Computed values

TASK run on Cu interstitial defect near the interface between SiO2 and the underlying Si3N4, 0.5 Å into the amorphous SiO2 from interface 2, bonded to 2 N + 2 O at charge +2, bonded to 1 N + 1 O + 2 Si at charge -1 (remark: one site in one model; not converged with the cell's size; its depth differs with its charge; the same calculation in HSE06 missed its lab check) finished: +1/-1 trap level above the valence band edge of amorphous Si3N4 = 2.63 eV